{"formula": "bare monoclinic HfO2(-111)", "case": "surface O atom (bonded to W of the adsorbate; 2.7 Å above the adsorbate-free surface's top heavy atom) beside the adsorbed product of the step WF5* → WF4* + F* (earlier: WF6 dissociates at its bond to F), coverage 0.76 per nm²", "xc": "r2SCAN on r2SCAN+rVV10 geometries", "remark": "the product may have lower forms; less sure, as electrons probably drifted into a level that the hole pulls down", "O Bader charge (core-hole state, incl. hole charge) [e]": -0.48}